Simulation summary

Within r2SCAN, NbNiB(001) surface [Cmcm] (NbNiB-terminated, with NbNiB beneath) is found to have a surface energy σ of 3.12 J/m^2.

Within r2SCAN+rVV10, the (101) surface of MgInBr3 [Pnma] (ending in Br over In) is found to have a surface energy σ of 0.24 J/m^2.

NH4AsO2(10-1) surface [P2_1/c] (HAs-terminated, with HO2 beneath) was studied in r2SCAN+rVV10, where its surface energy σ equals 0.27 J/m^2.

Mg2PdGa2(001) surface [C2/m] (MgGa-terminated, with MgPd beneath) was studied in r2SCAN, where its surface energy σ equals 0.91 J/m^2.

MgZn2BeO4(101) surface [I-42m] (terminated by half a plane of Be, with O beneath) was studied in r2SCAN, where its surface energy σ equals 1.78 J/m^2.

Within r2SCAN, ScInO3(01-12) surface [R-3] (terminated by 2 O, with ScIn beneath) is found to have a surface energy σ of 1.33 J/m^2.

Within r2SCAN, D0a MoNi3(010) surface (terminated by half a plane of Ni, with MoNi beneath) is found to have a surface energy σ of 2.88 J/m^2.

Within r2SCAN, CuSbSe(201) surface [Pnma] (Cu-terminated, with Sb beneath) is found to have a surface energy σ of 0.36 J/m^2.

Within r2SCAN, beta-AgCuPO4(010) surface (AgCuO2-terminated, with O beneath) is found to have a surface energy σ of 0.65 J/m^2.

Nb2PdS6(20-1) surface [C2/m] (S-terminated, with 2 S beneath) was studied in r2SCAN+rVV10, where its surface energy σ equals 0.20 J/m^2.

Heusler Pd2MnGe(110) surface [Fm-3m] (Pd2MnGe-terminated, with Pd2MnGe beneath) was studied in r2SCAN, where its surface energy σ equals 1.07 J/m^2.

Y2PdSi3(100) surface [Fmmm] (terminated by half a plane of Y, with PdSi3 beneath) was studied in r2SCAN, where its surface energy σ equals 1.82 J/m^2.

Ba2ZnF6(116) surface [I4/mmm] (F-terminated, with half a plane of F and Ba beneath) was studied in r2SCAN, where its surface energy σ equals 0.53 J/m^2.

Within r2SCAN, the (001) surface of TaNbB [Cmcm] (ending in TaNbB over TaNbB) is found to have a surface energy σ of 3.10 J/m^2.

D03 Fe3Al(111) surface (terminated by half a plane of Fe, with Fe and Al beneath) was studied in r2SCAN, where its surface energy σ equals 2.43 J/m^2.

Ni2Ge(001) surface [Pnma] (Ni-terminated, with Ge beneath) was studied in r2SCAN, where its surface energy σ equals 1.78 J/m^2.

Within r2SCAN+rVV10, C36H34N2NiO6(01-1) surface [P-1] (H-terminated, with H (out of C2OH), H, CH, H, H (out of CH2), C2H (out of C3H2), C (out of CN), N (out of CN), CH (out of C3H2), CH (out of CH2), H, C, C2O (out of C2OH) and 3 H beneath) is found to have a surface energy σ of 0.14 J/m^2.

Within r2SCAN, La5Pb3(0001) surface [P6_3/mcm] (terminated by half a plane of La, with La3Pb3 beneath) is found to have a surface energy σ of 0.73 J/m^2.

The (010) surface of Ca2NiRhSn4 [Amm2] (ending in Ca2NiRhSn4 over Ca2NiRhSn4) was studied in r2SCAN, where its surface energy σ equals 1.00 J/m^2.

Within r2SCAN+rVV10, In3TeSe3(11-23) surface [R-3] (terminated by 2 Se, with Se beneath) is found to have a surface energy σ of 0.34 J/m^2.

Within r2SCAN+rVV10, Ba3GaS4Br(011) surface [Pnma] (Br-terminated, with Ba beneath) is found to have a surface energy σ of 0.50 J/m^2.

Within r2SCAN+rVV10, Cd2ZnTe2Se(110) surface [Cmc2_1] (ZnSe-terminated, with CdTe beneath) is found to have a surface energy σ of 0.39 J/m^2.

La4Sn2O(001) surface [I4/mmm] (La-terminated, with Sn beneath) was studied in r2SCAN, where its surface energy σ equals 0.50 J/m^2.

Within r2SCAN, ZrGa2(001) surface [Cmmm] (terminated by half a plane of Ga, with Zr2Ga beneath) is found to have a surface energy σ of 1.80 J/m^2.